First-principles data

Compound, System, Functional, Remark, Result
polar orthorhombic Hf0.5Zr0.5O2 (space group 29) with cation-site Er at 18.8% and compensating O vacancies on 4.69% of the O sublattice, "zero stress, one Hf13Zr13Er6O61 special quasirandom structure (SQS)", r2SCAN+rVV10, the polar phase is strongly distorted; a more distorted form of the stress-free polar phase is lower, mean Z* of Er 3.90 e; mean Z* of Hf 5.12 e; mean Z* of Zr 5.26 e; mean Z* of O -2.60 e
"tetragonal (P42/nmc) phase of Hf0.5Zr0.5O2 doped with Er on 12.5% of cation sites, with 3.12% of the O sites vacant for charge compensation", "zero stress, one Hf14Zr14Er4O62 special quasirandom structure (SQS)", r2SCAN+rVV10, -, mean Z* of Er 3.95 e; mean Z* of Hf 5.23 e; mean Z* of Zr 5.37 e; mean Z* of O -2.65 e
polar orthorhombic ZrO2 (space group 29) with cation-site Er at 6.25% and compensating O vacancies on 1.56% of the O sublattice, "zero stress, one Zr30Er2O63 special quasirandom structure (SQS)", r2SCAN+rVV10, -, mean Z* of Er 3.94 e; mean Z* of Zr 5.34 e; mean Z* of O -2.67 e
monoclinic (P21/c) HfO2 with Er on 6.25% of the cation sites and compensating vacancies on 1.56% of the O sites, "clamped to the polar phase's (001) plane at 0% biaxial strain, in its own lowest orientation, one quasi-random Hf30Er2O63 cell", r2SCAN+rVV10, -, mean Z* of Er 3.85 e; mean Z* of Hf 5.10 e; mean Z* of O -2.55 e
polar orthorhombic HfO2 (space group 29) with cation-site Er at 6.25% and compensating O vacancies on 1.56% of the O sublattice, "zero stress, one Hf30Er2O63 special quasirandom structure (SQS)", r2SCAN+rVV10, -, mean Z* of Er 3.91 e; mean Z* of Hf 5.17 e; mean Z* of O -2.59 e
monoclinic (P21/c) ZrO2 with Er on 6.25% of the cation sites and compensating vacancies on 1.56% of the O sites, "clamped to the polar phase's (001) plane at +2% biaxial strain, in its own lowest orientation, one quasi-random Zr30Er2O63 cell", r2SCAN+rVV10, -, mean Z* of Er 3.89 e; mean Z* of Zr 5.26 e; mean Z* of O -2.63 e